Calculated properties

| formula | space group | case | method | result | observed |
|---|---|---|---|---|---|
| Bi₃Ir₄O₁₄Zr | #166 | - | DFT-PBEsol | mass per unit volume 10.72 g/cm3; signed distance to the hull of all other phases (positive above) 50 meV/atom; Fermi-level density of states 0.37 per eV per atom | - |
| aluminum(III) oxide | #87 | - | DFT-r2SCAN | ion-clamped dielectric constant (r²SCAN) 2.41 | Al2O3 (phase not stated): electronic permittivity 3.1 |
| hydridosilsesquioxane | #150 | - | diffusion Monte Carlo on cohesion (with LDA's fixed nodes) | DMC cohesive energy 5.20 eV/atom | - |
| Ba₂CuSe₃ | #123 | - | DFT-r2SCAN | mass per unit volume 5.33 g/cm3; signed distance to the hull of all other phases (positive above) 24 meV/atom; cohesive energy 4.24 eV/atom; Fermi-level density of states 0.25 per eV per atom | - |
| Ta3SiBi2 | P-1 | no spin | r²SCAN+rVV10 | mass per unit volume 12.29 g/cm3; cohesive energy 6.09 eV/atom; Fermi-level density of states 0.407 per eV per atom | - |
| B₄CrMnNb₂SiV₄ | #124 | - | DFT-r2SCAN | net spin moment 0.00 μB/atom | - |
| Ni₉Sn | #164 | - | DFT-r2SCAN | compression modulus 199 GPa | - |
| titanium monoaluminide | #51 | - | DFT-r2SCAN | maximum atomic magnetic moment μ_max 0.72 μB; saturation magnetisation μ_0M_s 0.00 T; magnitude of the spin polarization at the Fermi level 0.00 %; lowest energy among non-FM spin configurations, referenced to FM -24.3 meV per magnetic atom | - |
| Co₈Mg₇N₈Zn | #115 | - | DFT-r2SCAN | G 40 GPa; elastic modulus 108 GPa | - |
| As₂CdRbTi | #67 | ISPIN = 1 | DFT-r2SCAN | mass per unit volume 4.78 g/cm3; cohesive energy 3.10 eV/atom; Fermi-level density of states 0.684 per eV per atom | - |
| In₂N | #160 | - | DFT-r2SCAN | E_form -0.04 eV/atom | - |
| antiferroelectric potassium cyanide | - | - | DFT-HSE06 | calculated direct gap Eg^dir 7.14 eV | - |
| AlCo₂LaO₅ | #1 | - | r²SCAN+U | calculated energy band gap 1.51 eV | - |
| LiScSi | F-43m | - | DFT-r2SCAN | net spin moment 0.00 μB/atom | - |
| Mn₂Rh₂S₅ | #156 | - | r²SCAN+rVV10 | mean atomic volume 17.4 Å^3/atom | - |
| AlGe₃Mo₂ | #1 | - | DFT-r2SCAN | mean atomic volume 14.9 Å^3/atom | - |
| Pd₂S | #71 | - | r²SCAN+rVV10 | mean atomic volume 15.5 Å^3/atom | - |
| CrCuMgTe₃ | #186 | - | r²SCAN+rVV10 | E_form -0.48 eV/atom | - |
| ScV2Ge | P42/n | - | DFT-r2SCAN | E_form -0.33 eV/atom | - |
| Fe21Ga7O40 | P1 | - | r²SCAN+U | maximum atomic magnetic moment μ_max 4.00 μB; saturation magnetisation μ_0M_s 0.97 T; lowest energy among non-FM spin configurations, referenced to FM -90 meV per magnetic atom | - |
| TiGeRuO6 | Pc | - | DFT-r2SCAN | E_form -2.10 eV/atom | - |
| Fe6CoRh5 | Immm | - | DFT-r2SCAN | E_form -0.22 eV/atom | - |
| LaMg₃N₃ | #62 | - | DFT-r2SCAN | net spin moment 0.00 μB/atom | - |
| AgAsZn | #216 | - | r²SCAN+rVV10 | mass per unit volume 7.18 g/cm3; signed distance to the hull of all other phases (positive above) 161 meV/atom; cohesive energy 2.61 eV/atom; Fermi-level density of states 0.08 per eV per atom | - |